First-principles data

hexagonal Hf5Si3 (P6_3/mcm), Sb_Hf (15-fold site), 1 in 20
functional: PBEsol
substitution energy E_sub: 2.73 eV

Fr2ZnSe2 (Ibam), Hg substituting for Zn, 1 in 6
functional: HSE06
remark: doubtful: it includes the strain energy of another functional's geometry
substitution energy E_sub: 1.08 eV

La3AuGa3Ge2 (P31m), Zn substituting for Au, 1 in 6
functional: r2SCAN
remark: doubtful: the cells may differ in a second way, such as a distortion that only some of them made, so their differences needn't come from the stated change
substitution energy E_sub: 0.50 eV

Ti6PdBi (Pm-3), Pb substituting for Bi, 1 in 4
functional: SCAN+rVV10
remark: doubtful: it includes the strain energy of another functional's geometry
substitution energy E_sub: 0.02 eV

monoclinic InGa5PAs5 (Pm), Zn_Ga (site 4 of 5), 1 in 10
functional: PET-OMat-S+D3(BJ) (machine-learned potential)
substitution energy E_sub: 0.51 eV

Fr2CdTe2 (Ibam), In substituting for Cd, 1 in 6
functional: GAM
remark: doubtful: it includes the strain energy of another functional's geometry
substitution energy E_sub: 0.71 eV

rhombohedral Mo2Cr3Fe (R-3m), W_Mo, 1 in 8
functional: PBEsol
substitution energy E_sub: -0.09 eV

B1 magnesium selenide, Bi_Mg, 1 in 16
functional: PBEsol
substitution energy E_sub: 3.59 eV

CdI2-type silicon disulfide, Zn_Si, 1 in 9
functional: r2SCAN+D3(BJ)
substitution energy E_sub: 2.20 eV

HfS3 (P21/m), Al substituting for Hf, 1 in 8
functional: r2SCAN+rVV10
substitution energy E_sub: 3.97 eV

monoclinic Sn2InSbSe5 (P2_1), Al_Sn (2-fold site), 1 in 8
functional: LDA
remark: doubtful: it includes the strain energy of another functional's geometry
substitution energy E_sub: 0.38 eV

tetragonal La2Pd4AgSi3 (P-4m2), Cu_Pd (site 2 of 3), 1 in 16
functional: AM05
remark: doubtful: it includes the strain energy of another functional's geometry
substitution energy E_sub: 1.01 eV

monoclinic Rb2LaBiSe4 (P2/m), Zn_Bi, 1 in 4
functional: PBEsol
substitution energy E_sub: 1.64 eV

hexagonal Cu3Sn2Bi (P6_3/mmc), In_Sn, 1 in 12
functional: LDA
remark: doubtful: it includes the strain energy of another functional's geometry
substitution energy E_sub: -0.07 eV

orthorhombic Ta3B4 (Immm), Fe_Ta (7-fold site), 1 in 15
functional: PBEsol
substitution energy E_sub: 1.73 eV

cubic BNbO4 (F-43m), N_O, 1 in 16
functional: SevenNet-0 (machine-learned potential)
substitution energy E_sub: 4.51 eV

monoclinic Sr2SnF8 (C2/m), Ge_Sn, 1 in 4
functional: r2SCAN
substitution energy E_sub: 0.24 eV

orthorhombic barium peroxide (Cmce), F_O (site 1 of 2), 1 in 16
functional: HSE06
remark: doubtful: it includes the strain energy of another functional's geometry
substitution energy E_sub: -2.14 eV

monoclinic PtTa2S6 (C2/m), As_S (site 1 of 3), 1 in 18
functional: r2SCAN+D3(BJ)
substitution energy E_sub: 1.77 eV

TiAu2 (I4/mmm), Ag substituting for Au, 1 in 18
functional: PBEsol
substitution energy E_sub: 0.63 eV

Pd3In (Pm-3m), Rh substituting for Pd, 1 in 24
functional: rev-vdW-DF2
substitution energy E_sub: 0.71 eV

stannite Cu2CdSnS4 (I-42m), Pd substituting for Cu, 1 in 8
functional: PBEsol
substitution energy E_sub: 0.83 eV

monoclinic Cs2RbInI4 (P2/m), Mg_In, 1 in 4
functional: PBEsol
substitution energy E_sub: 0.64 eV

Ta5NbC6 (P-3m1), Hf substituting for Nb, 1 in 4
functional: BEEF-vdW
remark: doubtful: it includes the strain energy of another functional's geometry
substitution energy E_sub: -0.95 eV